## self-trapped holes (a peroxide at charge +2) in amorphous InGaZnO4 (cooled at 270 K/ps), Fermi level at the conduction band minimum, against the perfect film
r2SCAN meta-GGA results
remark: a learned potential made the glass; not checked against measurements, and a related check on crystals missed
standard deviation over sites at the top of the valence band of the formation energy (charge +2): 0.21 eV